First-principles data

According to r2SCAN+U, Li2Fe3(P2O7)2 (P21/c) has a gap slope with pressure of -29.4 meV/GPa, a calculated gap slope with log volume of 2.37 eV, a calculated least direct gap slope with log volume of 2.34 eV, a log moment slope with log volume of 0.00 and a hydrostatic bulk modulus of 80.5 GPa.
At the r2SCAN level, Al2(B3O7)(OH) (Pnma) shows a bulk over shear modulus of 1.82, a longitudinal sound speed of 5.95 km/s, a transverse sound speed of 3.36 km/s, a mean sound speed of 3.73 km/s, a Debye temperature of 479 K and a minimum lattice thermal conductivity of 1.3 W/(m K).
At the r2SCAN+U shifted to the HSE06 gap level, Na2InVF6 (P1) shows a refractive index at long wavelengths of 1.59, an electronic permittivity of 2.52, a refractive index at 589 nm of 1.62, a birefringence at long wavelengths of 0.010, a birefringence at 589 nm of 0.016 and a Abbe number of 27.
According to r2SCAN, orthorhombic Zr₃NiIr₂Zn₂Ga (Amm2) has a quadrupole coupling size (Zn) of 5.26 MHz, a highest NQR line (Zn) of 1.57 MHz, a field gradient Vzz (Ga) of 1.99 ×10²¹ V/m², a field gradient's asymmetry (Ga) of 0.48, a quadrupole coupling size (Ga) of 8.25 MHz and a highest NQR line (Ga) of 4.28 MHz.